Computed values

crystal, symmetry, method, K0 [GPa], measured
Y2Ir3Ge5, #72, r²SCAN, 153, -
HfTiN2, #227, r²SCAN, 275, -
Sr2LaAgHf2Zr2O12, #1, r²SCAN, 166, -
Th3O4S, #166, r2SCAN+rVV10, 160, -
KCu3Sn2O6, #12, r²SCAN, 119, -
GeO2, Pbca, r²SCAN, 229, "GeO2 (rutile, P42/mnm): bulk modulus = 265 GPa (single crystal, isothermal, K' assumed 4, diamond anvil cell XRD)"
PbGeTe2, R3m, r²SCAN, 33, -
FeAlTiO5, Cmc21, r2SCAN+U, 201, -
TbCuTe2, #156, r2SCAN+rVV10, 58, -
LiLaMg2, F-43m, r²SCAN, 33, -
Hg2ZnIn6P5S4, #119, r2SCAN+rVV10, 64, -
glaserite-type Cs3NaMo2O8, -, r2SCAN+rVV10, 31, -
Re3Ru2OsB9, #156, r²SCAN, 346, -
Cs2Ba4Zn5Sn29, R3, r2SCAN+rVV10, 43, -
Sc2CS, #166, r²SCAN, 132, -
PbCeN, #129, r²SCAN, 61, -